F6 Pb1 Pd1 in R-3m, rhombohedral, (11-20)-oriented surface, slab thickness = 7.3 Å; HSE12s; theoretical minimum direct energy gap: 4.306 eV
As1 La4 S2 Sn1 in P2/m, monoclinic; HSE; mean density of states in a window of roughly ±0.4 eV centred on E_F: 0.264 states/eV per atom
Cu5 Si1 in P-62m, hexagonal, (10-10)-oriented surface, slab thickness = 3.8 Å; DFT-LDA; vacuum work function: 4.6 eV
SrBi2O6 in P63/mcm, (10-11) surface, 8.8 Å film; HSE; conduction band minimum below the vacuum level: 6.0 eV
Co, (0001) film, about 10 Å thick, with Rh for the outermost Co; HSE; net magnetization: 1.4 Bohr magnetons per atom
Mg3SeTe2 in Cc; PET-MAD-S 1.6 (machine-learned potential); average volume per atom: 31 Å3/atom
Cr3W2 in C2/m; r²SCAN; mean density of states in a window of roughly ±0.4 eV centred on E_F: 0.644 states/eV per atom
Au2Ag12In5 in C2/m; r²SCAN; mean density of states in a window of roughly ±0.4 eV centred on E_F: 0.267 states/eV per atom
Ir2 O6 Y1 in P-31m, trigonal; HSE; maximum atom-resolved spin moment: 0.759 Bohr magnetons
K2 O5 Ti2 in C2/m, monoclinic, (010)-oriented surface, slab thickness = 3.8 Å; HSE; theoretical minimum direct energy gap: 4.865 eV
As1 F1 La1 Rh1 in P4/nmm, tetragonal, (101)-oriented surface, slab thickness = 7.3 Å; r²SCAN; surface energy σ: 1.1 J m⁻²
w-BN in P63mc, As substituting for N, 1 in 36; SG4; substitution energy: 9.7 eV